1. structural model 2 of SiO₂ on (001)-oriented Si, Si atom (bonded to 1 O at 1.61 Å, 1 H at 1.67 Å and 2 Si at 2.36 to 2.46 Å; bonded to the added H; 0.1 Å into the Si from the interface) at interstitial H (charge +1; 0.2 Å into the Si from the interface) in a stack: PBEsol ΔSCF on HSE06 geometries (remark: atoms' shifts narrowly missed their lab check; one small model of the interface; includes a wider rearrangement of the stack; atoms move off their sites; the frozen core made Si's shifts 12% too large in test molecules) Si 2p BE shift vs. the same atom without the defect 0.95 eV, initial-state contribution to the Si 2p core-level shift relative to the same atom without the defect 0.95 eV, contribution of final-state screening to the silicon 2p XPS shift compared with the same atom without the defect 0.00 eV